| Formula | Symmetry | Method | Remark | Magnetic moment per atom [μB/atom] |
|---|---|---|---|---|
| orthorhombic Hf₂Mn₄CuGa₂C₃ | No. 63 | r2SCAN | the magnetic order is undecided | 0.00 |
| trigonal MnVWTe₆ | No. 156 | r2SCAN | the magnetic order is undecided | 0.47 |
| cubic In₄Si | No. 215 | r2SCAN | - | 0.00 |
| orthorhombic molybdenum(IV) oxide (MoO₂) | No. 60 | r2SCAN+U | - | 0.67 |
| tetragonal CrRhSbO₆ | No. 102 | r2SCAN+U | - | 0.22 |
| CaAg4O3 | R-3m | r2SCAN | the magnetic order is undecided | 0.05 |
| monoclinic CsRbKAuPb₃Sn | No. 7 | r2SCAN+rVV10 | - | 0.00 |
| 2H-copper indium oxide | - | r2SCAN+U+rVV10 | - | 0.00 |
| TiPt3Sb5 | P63/mmc | r2SCAN+rVV10 | - | 0.00 |
| monoclinic CuIn₂GeO₆ | No. 14 | r2SCAN+rVV10 | - | 0.00 |
| monoclinic CaCoCrVSe₆ | No. 8 | r2SCAN | the magnetic order is undecided | 0.43 |
| triclinic WZn₃As₄ | No. 2 | r2SCAN+rVV10 | - | 0.00 |
| MnFeO3 | Cc | r2SCANh | the magnetic order is undecided | 0.00 |
| MnTe | F-43m | r2SCAN | - | 0.00 |
| hexagonal CaIr₅ | No. 191 | r2SCAN | - | 0.08 |
| W4S9 | R3m | r2SCAN+D4 | - | 0.00 |
| tetragonal La₃Cr₂N₆ | No. 139 | PBEsol | - | 0.00 |
| monoclinic Cr₂Ga₃Si | No. 3 | r2SCAN | - | 0.04 |
| trigonal TaTc₂O₉ | No. 164 | r2SCAN | - | 0.00 |
| orthorhombic Ca₃CSe | No. 44 | r2SCAN | - | 0.00 |
| tetragonal Ba₃SiSe₅ | No. 140 | r2SCAN | - | 0.00 |
| V7Mn5C4 | P4/mmm | r2SCAN | - | 0.49 |
| BN | R3m | HSE06+D3 | - | 0.00 |
| orthorhombic RhSbS₃ | No. 62 | r2SCAN | - | 0.00 |
| monoclinic WSb₂Se₅ | No. 5 | r2SCAN+rVV10 | - | 0.00 |
| Li2MnSiO4 | Pc | HSE06 | - | 0.00 |
| tetragonal Sr₇LaTi₂V₆O₂₄ | No. 99 | r2SCAN | the magnetic order is undecided | 0.00 |
| CaMn6SiO12 | I41/acd | r2SCAN+U | - | 1.20 |
| tetragonal TiCrMnC | No. 129 | PBEsol | the magnetic order is undecided | 0.00 |
| cubic AIS (AgInS₂) | No. 227 | r2SCAN | - | 0.00 |
| orthorhombic Cu₄PdO₅ | No. 66 | HSE06 | - | 0.00 |
| monoclinic La₃NbS₅ | No. 8 | r2SCAN+rVV10 | - | 0.00 |